First-principles data

RuPaGe in Cmcm / DFT (r2SCAN) / majority-minus-minority spin polarisation of the current: 0.00 % / minimum plasma frequency over all directions: 1.75 eV / max. eigenvalue of the ωp tensor: 3.11 eV / resistivity–MFP product: 20.0 10⁻¹⁶ Ω m² / ρλ figure of merit along the optimum axis: 14.0 10⁻¹⁶ Ω m² / resistivity × electron MFP, worst axis: 39.7 10⁻¹⁶ Ω m²
ordered CuSiAs1.5P0.5 in C2 / DFT (r2SCAN) / majority-minus-minority spin polarisation of the current: 0.00 % / minimum plasma frequency over all directions: 3.55 eV / max. eigenvalue of the ωp tensor: 3.67 eV / resistivity–MFP product: 18.4 10⁻¹⁶ Ω m² / ρλ figure of merit along the optimum axis: 17.7 10⁻¹⁶ Ω m² / resistivity × electron MFP, worst axis: 19.4 10⁻¹⁶ Ω m²
BaRhGeH in P4/nmm / DFT (r2SCAN) / majority-minus-minority spin polarisation of the current: 0.00 % / minimum plasma frequency over all directions: 1.30 eV / max. eigenvalue of the ωp tensor: 2.13 eV / resistivity–MFP product: 54.4 10⁻¹⁶ Ω m² / ρλ figure of merit along the optimum axis: 46.2 10⁻¹⁶ Ω m² / resistivity × electron MFP, worst axis: 84.9 10⁻¹⁶ Ω m²
rock-salt HfC / DFT (r2SCAN) / majority-minus-minority spin polarisation of the current: 0.00 % / minimum plasma frequency over all directions: 3.74 eV / max. eigenvalue of the ωp tensor: 3.74 eV / resistivity–MFP product: 27.8 10⁻¹⁶ Ω m² / ρλ figure of merit along the optimum axis: 27.8 10⁻¹⁶ Ω m² / resistivity × electron MFP, worst axis: 27.8 10⁻¹⁶ Ω m²
Tb3ZrS6 in Pnnm / r²SCAN+rVV10 / majority-minus-minority spin polarisation of the current: 0.00 % / root mean square Fermi velocity: 3.28 10⁵ m/s / minimum plasma frequency over all directions: 0.94 eV / resistivity–MFP product: 56.5 10⁻¹⁶ Ω m² / ρλ figure of merit along the optimum axis: 24.9 10⁻¹⁶ Ω m² / resistivity × electron MFP, worst axis: 167.4 10⁻¹⁶ Ω m²
BiCo2Y5 in I4/mcm / DFT (PBEsol) / majority-minus-minority spin polarisation of the current: 0.00 %
AuGe in Cmcm / DFT (r2SCAN) / majority-minus-minority spin polarisation of the current: 0.00 % / minimum plasma frequency over all directions: 5.73 eV / max. eigenvalue of the ωp tensor: 7.11 eV / resistivity–MFP product: 12.1 10⁻¹⁶ Ω m² / ρλ figure of merit along the optimum axis: 9.8 10⁻¹⁶ Ω m² / resistivity × electron MFP, worst axis: 15.2 10⁻¹⁶ Ω m²
LiZr4S7 in P-3m1 / r²SCAN+rVV10 / majority-minus-minority spin polarisation of the current: 0.00 % / root mean square Fermi velocity: 4.24 10⁵ m/s / minimum plasma frequency over all directions: 0.15 eV / resistivity–MFP product: 25.4 10⁻¹⁶ Ω m² / ρλ figure of merit along the optimum axis: 16.9 10⁻¹⁶ Ω m² / plasma frequency ωp along a: 3.61 eV